Simulation summary

| Compound | Symmetry | Functional | Result | experiment |
|---|---|---|---|---|
| Ra3AsAtI2 | Pmmm | r²SCAN | calculated least direct gap 1.49 eV | - |
| half-Heusler ZrPtPb | - | HSE | calculated least direct gap 2.04 eV | - |
| Li2ZrTeO6 | R3, no. 146 | HSE | calculated least direct gap 5.21 eV | - |
| Cs2TlMoF6 | Fm-3m, no. 225 | r²SCAN | calculated least direct gap 2.67 eV | - |
| BeClF | P21/c, no. 14 | r²SCANh | calculated least direct gap 7.99 eV; density 1.82 g/cm³; energy above competing phases 9 meV/atom | - |
| Pb2AlCl7 | Pmn21 | HSE | calculated least direct gap 4.90 eV | - |
| lithium metatitanate | C2/m, no. 12 | HSE | calculated least direct gap 4.87 eV; density 3.47 g/cm³; energy above competing phases -49 meV/atom | Li2TiO3 (C2/c): density = 3.43 g/cm³ |
| Rb2CuP3S9 | P21, no. 4 | HSEsol | calculated least direct gap 3.29 eV; density 2.44 g/cm³; energy above competing phases 10 meV/atom | - |
| titanium tetrafluoride | I4/mmm, no. 139 | r²SCAN+rVV10 | calculated least direct gap 3.48 eV | - |
| lithium tetrahydridogallate | I41/a, no. 88 | HSE | calculated least direct gap 4.88 eV | - |
| LaCrOS | P4/nmm, no. 129 | HSE | calculated least direct gap 1.78 eV | - |
| KTeO3 | R3, no. 146 | r²SCAN+rVV10 | calculated least direct gap 3.08 eV | - |
| CsMnTcF6 | Imma, no. 74 | r²SCAN | calculated least direct gap 0.93 eV | - |
| Na2YCuSe3 | P21/m, no. 11 | HSE | calculated least direct gap 1.76 eV; density 4.51 g/cm³; energy above competing phases 29 meV/atom | - |
| SrPbSiO3(SeO3) | Cm, no. 8 | HSE | calculated least direct gap 5.02 eV | - |
| CsTl4I5 | P4/mmm, no. 123 | HSE | calculated least direct gap 2.80 eV | - |